Compound; Symmetry; System; Theory; Remark; Result
HfNbSe4; -; sheet, +0.5% uniaxial strain in its plane, at right angles to a shortest lattice vector; PET-MAD-S 1.6 (machine-learned potential); -; "E(ε) − E(0) 0.172 meV atom⁻¹; 2D uniaxial stress σ (positive in tension) 0.297 N/m"
GeO2Sn; P4/nmm, #129; +1.5% biaxial strain parallel to (001); DFT-LDA; -; "E(ε) − E(0) 4.392 meV atom⁻¹; half-trace of the in-plane stress tensor (compression negative) 3.057 GPa"
perovskite GeMgO3; Pnma, #62; -1.5% axial strain in the [001] direction; rigid-ion Morse (force field); -; "E(ε) − E(0) 2.112 meV atom⁻¹; uniaxial tensile stress (negative in compression) -4.823 GPa"
SbTe4V; -; sheet, uniaxial strain of +3% in the sheet plane, transverse to the shortest primitive vector, no Poisson relaxation; CHGNet 0.3.0 (machine-learned potential); doubtful: it relaxed to a cell whose proportions differ from the given one's by over 8%; "E(ε) − E(0) 1.286 meV atom⁻¹; 2D uniaxial stress σ (positive in tension) 0.288 N/m"
CuSn2Zn3; Pmm2, #25; (100) in-plane biaxial strain of +1.5%, no out-of-plane cell relaxation; GGA-PBEsol; doubtful; E(ε) − E(0) 3.506 meV atom⁻¹
rutile O2Ti; P42/mnm, #136; +0.5% biaxial strain parallel to (001); GFN1-xTB (tight binding); -; "E(ε) − E(0) 0.332 meV atom⁻¹; half-trace of the in-plane stress tensor (compression negative) 1.137 GPa"
MAX-phase CGeTi2; -; +3% axial strain in the [0001] direction; GGA-PBEsol; -; "E(ε) − E(0) 8.010 meV atom⁻¹; uniaxial tensile stress (negative in compression) 7.273 GPa"
beta-AuTi3; Pm-3n, #223; +0.8% biaxial strain parallel to (001); EAM (force field); -; "E(ε) − E(0) 1.539 meV atom⁻¹; half-trace of the in-plane stress tensor (compression negative) 1.650 GPa"
CsO6W2; Fd-3m, #227; +1% biaxial strain parallel to (001); GGA-PBEsol; -; "E(ε) − E(0) 2.181 meV atom⁻¹; half-trace of the in-plane stress tensor (compression negative) 2.419 GPa"
Mo4SSeTe6; P3m1, #156; +0.75% axial strain in the [11-20] direction; rev-vdW-DF2; -; "E(ε) − E(0) 0.471 meV atom⁻¹; uniaxial tensile stress (negative in compression) 0.892 GPa"
AlSn2; I4/mmm, #139; -4.5% axial strain in the [110] direction; GGA-PBE; doubtful; E(ε) − E(0) -2.923 meV atom⁻¹
MgNa2Se2; Ibam, #72; -1.2% axial strain in the [001] direction; PET-OMat-S (machine-learned potential); -; "E(ε) − E(0) 0.334 meV atom⁻¹; uniaxial tensile stress (negative in compression) -0.338 GPa"
AlO3Sc; R32, #155; -1.2% axial strain in the [0001] direction; rigid-ion Morse (force field); -; "E(ε) − E(0) 1.324 meV atom⁻¹; uniaxial tensile stress (negative in compression) -3.479 GPa"
Pb2TiSnO6; Pmm2; -2.4% biaxial strain in the (001) plane; SevenNet-0 (machine-learned potential); doubtful: it relaxed to a cell whose proportions differ from the given one's by over 8%; "E(ε) − E(0) -5.258 meV atom⁻¹; half-trace of the in-plane stress tensor (compression negative) 2.066 GPa"
KSrCO3F; P-6m2; +3% uniaxial strain along [0001]; r²SCAN; -; "E(ε) − E(0) 4.144 meV atom⁻¹; uniaxial tensile stress (negative in compression) 2.628 GPa"
GeO8Si2Sn; Imm2, #44; (100) in-plane biaxial strain of +2.4%, no out-of-plane cell relaxation; GGA-PBEsol; doubtful; E(ε) − E(0) 20.61 meV atom⁻¹
cubic Ba2O6TaY; -; -2% axial strain in the [110] direction; PET-OMat-S (machine-learned potential); -; "E(ε) − E(0) 3.751 meV atom⁻¹; uniaxial tensile stress (negative in compression) -3.903 GPa"
Cu2InO4Sc; C2/m, #12; uniaxial ε_[001] = +1.5%, ε_⊥ = 0; r²SCAN; -; "E(ε) − E(0) 1.542 meV atom⁻¹; uniaxial tensile stress (negative in compression) 2.807 GPa"
HfZrO4; P21/m; +1.12% shear strain between [001] and [010]; MACE-MPA-0+D3(BJ) (machine-learned potential); -; "E(ε) − E(0) 0.301 meV atom⁻¹; shear stress component 0.699 GPa"
O8Ti3Zr; P-4m2, #115; +2.4% biaxial strain parallel to (001); GFN1-xTB (tight binding); -; "E(ε) − E(0) 6.365 meV atom⁻¹; half-trace of the in-plane stress tensor (compression negative) 3.841 GPa"
La3O8Re; Cmcm, #63; uniaxial ε_[100] = +1%, ε_⊥ = 0; GGA-PBEsol; -; "E(ε) − E(0) 0.787 meV atom⁻¹; uniaxial tensile stress (negative in compression) 2.251 GPa"
Ti3Nb2CN4; R3m; +2% uniaxial strain along [0001]; PET-OMAD-S (machine-learned potential); -; "E(ε) − E(0) 3.515 meV atom⁻¹; uniaxial tensile stress (negative in compression) 5.763 GPa"
FeMnNi2; Pmmm, #47; -1% biaxial strain parallel to (100); PET-OMat-S (machine-learned potential); -; "E(ε) − E(0) 2.055 meV atom⁻¹; half-trace of the in-plane stress tensor (compression negative) -2.768 GPa"
Ta2Nb4AsP5; Imm2; -0.75% biaxial strain in the (001) plane; GGA-PBEsol; -; "E(ε) − E(0) 2.091 meV atom⁻¹; half-trace of the in-plane stress tensor (compression negative) -2.684 GPa"
Ba3O12Sn4Sr; Pmm2, #25; +2.4% axial strain in the [100] direction; GGA-PBEsol; -; "E(ε) − E(0) 5.495 meV atom⁻¹; uniaxial tensile stress (negative in compression) 5.406 GPa"
FeB-type SiTi; Pnma, #62; +2.4% biaxial strain parallel to (001); GGA-PBEsol; -; "E(ε) − E(0) 15.94 meV atom⁻¹; half-trace of the in-plane stress tensor (compression negative) 7.221 GPa"
La2Pd3Pt3; P-4m2, #115; -1% biaxial strain parallel to (100); GGA-PBEsol; -; "E(ε) − E(0) 1.965 meV atom⁻¹; half-trace of the in-plane stress tensor (compression negative) -1.895 GPa"
Co3Pd; R-3m, #166; -3% biaxial strain parallel to (0001); EAM (force field); -; "E(ε) − E(0) 24.57 meV atom⁻¹; half-trace of the in-plane stress tensor (compression negative) -11.50 GPa"
HfO8Si2Zr; I-4m2, #119; -1.5% biaxial strain parallel to (001); GGA-PBEsol; doubtful; E(ε) − E(0) 6.711 meV atom⁻¹
MgO2Zn; I41/amd, #141; +0.5% axial strain in the [100] direction; PBEsol+D3; -; "E(ε) − E(0) 0.200 meV atom⁻¹; uniaxial tensile stress (negative in compression) 1.347 GPa"
Cu2In2SSe3; C2, #5; -0.8% axial strain in the [010] direction; SevenNet-l3i5+D3(BJ) (machine-learned potential); -; "E(ε) − E(0) 0.133 meV atom⁻¹; uniaxial tensile stress (negative in compression) -0.236 GPa"
Sc5AlN6; C2/m; +1% biaxial strain in the (001) plane; GGA-PBE; -; "E(ε) − E(0) 2.706 meV atom⁻¹; half-trace of the in-plane stress tensor (compression negative) 4.270 GPa"